Calculated properties

Crystal & Space group & System & Method & Remark & Result & observed \\
\hline
TlI & - & (110) film, about 15 Å thick, with Rb for the outermost Tl & WC & - & electron affinity 3.0 eV & - \\
Ru$_3$NiPt$_2$Al$_6$(010) & Cmmm & t$_{film}$ = 19.2 Å & r²SCAN & doubtful & density of states within about 0.2 eV of the Fermi level 0.328 states/eV per atom & - \\
theta-aluminium oxide(001) & C2/m & t$_{film}$ = 10.9 Å & PBEsol & - & electron affinity 3.8 eV & Al2O3 (phase not stated): electron affinity = 1.92 eV \\
RuPtGeSi(100) & P2$_1$ & t$_{film}$ = 9.6 Å & revPBE & - & work function 4.3 eV & - \\
GeSb$_2$Se$_2$Te$_2$ & R3m & neutral V$_\text{Te}$ (3-fold site), vs. pure elements, 28 atoms/cell & vdW-DF-cx & doubtful: it includes the strain energy of another functional's geometry & formation energy 1.7 eV & - \\
CdI2-type hafnium disulphide & - & free-standing 2D crystal, number of layers: 1 & optB88-vdW & - & mean electron effective mass 0.45 m_e & - \\
Y4As2S3 & P-6m2 & La substituting for Y (10-fold site), 1 in 12 & PBEsol & doubtful: the k-points may have missed a band edge, or a crossing of bands & calculated gap between filled and empty levels 0.079 eV & - \\
WMoSi4 & Cmmm & neutral W-on-Mo antisite, 36-atom cell, from the pure elements & SevenNet-l3i5 (machine-learned potential) & - & formation energy 0.5 eV & - \\
HfSnPt$_2$S$_8$ & - & free-standing 2D crystal & r²SCAN & - & formation energy -0.7 eV/atom & - \\
NaTl & Fd-3m & (001) surface, 11.2 Å film & PBE+D3(BJ) & doubtful: it includes the strain energy of another functional's geometry & surface energy 0.5 J/m2 & - \\
stishovite (silicon dioxide) & - & (001) slab, t$_{film}$ = 6.7 Å & HSE06@PBE & - & ionization energy 8.3 eV & SiO2 (amorphous): ionisation energy = 9.4 eV \\
Hg3Zn3S5Se & P3m1 & In substituting for Zn (site 3 of 3), 1 in 9 & SevenNet-l3i5 (machine-learned potential) & - & substitution energy 0.4 eV & - \\
InGaAl₂N₄ & R3m & substitutional Sn on the In site (Sn_In), 1 in 4 & mBJ & - & calculated widest gap near the Fermi level 1.756 eV; calculated gap between filled and empty levels 0.000 eV & - \\
rhombohedral indium sesquioxide(0001) & - & t$_{film}$ = 4.9 Å & r²SCAN & - & surface energy 1.4 J/m2 & - \\
MgZn2Te3 & P3m1 & (11-20) surface, 6.7 Å film & PBE & - & surface energy 0.3 J/m2 & - \\
Hf$_3$MoW$_2$N$_6$ & P3 & - & MACE-MPA-0 (machine-learned potential) & - & bulk modulus 251 GPa & - \\
ordered Mg$_{0.25}$Zn$_{0.75}$O & Pm & neutral Li$_\text{i}$, 32-atom supercell & PBEsol & - & largest shift of a host atom 0.217 Å & - \\
Mg2PCl & P-6m2 & - & GLLB-SC & - & mean electron effective mass 0.37 m_e & - \\
ReSTe(001) & F$\bar{4}$3m & t$_{film}$ = 15.2 Å & PBE & - & calculated band gap 0.0 eV & - \\
SnSi$_2$Ge$_3$ & P3m1 & Al$_\text{Sn}$, on 1 of 4 sublattice sites & PBE & - & lattice constant a 4.054 Å; lattice constant c 10.12 Å; mean distance from the doped site to its 4 nearest neighbours 2.475 Å; change in volume per atom -2.191 % & - \\
W$_2$MoSi$_6$ & Fmmm & neutral V$_\text{Si}$ (next to 1 Mo, 5 Si and 4 W), vs. pure elements, 27 atoms/cell & PBEsol & - & formation energy 3.1 eV & - \\
ordered Mg$_{0.5}$Zn$_{0.5}$O(11$\bar{2}$0) & R$\bar{3}$m & t$_{film}$ = 4.5 Å & PBE & - & surface energy 2.1 J/m2 & - \\
manganese aluminum oxide spinel & - & neutral V$_\text{O}$, 56-atom supercell & HSE03 & - & calculated widest gap near the Fermi level 3.338 eV; calculated gap between filled and empty levels 3.338 eV; net spin moment of the cell 0.000 μB; largest spin moment on one atom 4.516 μB & - \\
HfZrTi$_2$O$_8$ & Pm & neutral Hf$_\text{Ti}$ (site 2 of 2), 24-atom supercell & PBEsol & - & calculated widest gap near the Fermi level 3.009 eV; calculated gap between filled and empty levels 3.009 eV & - \\